According to r²SCAN, a Cu substitutional on Hf in monoclinic HfO2 [P21/c] (spin magnetic moments of 1 and 2 μB in charge states 0 and -1, respectively, metastable in charge state -1) (remark: the same atoms are lower as another defect; a lower electronic state was found; one vibration describes it poorly; the host also self-traps holes; from an extrapolated curve; such barriers missed their lab check, and real ones can be far lower) has a classical hole capture barrier at charge -1 from the configuration coordinate diagram of 0.45 eV and a non-radiative hole-capture barrier by Marcus theory, starting from charge state -1 of 0.20 eV.